formula  space group  theory  remark  energy of mixing ΔE_mix (reference states: MgZnO2 and CdZnO2, both in space group R3m) [meV per atom]
MgCd2Zn3O6  Cm  HSEsol  doubtful: it includes the strain energy of another functional's geometry  -4.965